crystal & symmetry & method & result \\
\hline
Be8Cd8Ge16AsP31 & P1 & r2SCANh & computed energy gap including spin-orbit interaction 1.71 eV; D_calc 4.14 g/cm3; energy relative to competing phases 47 meV/atom \\
Ca8Ti8Te7SO48 & P312, trigonal & r2SCANh & computed energy gap including spin-orbit interaction 3.80 eV; D_calc 4.41 g/cm3; energy relative to competing phases 56 meV/atom \\
ordered SiTe0.875S0.125 & P-1, triclinic & HSE06 hybrid DFT & computed energy gap including spin-orbit interaction 0.45 eV \\
Zn12Ti23SnO60 & Cm, monoclinic & HSE06 hybrid DFT & computed energy gap including spin-orbit interaction 4.43 eV \\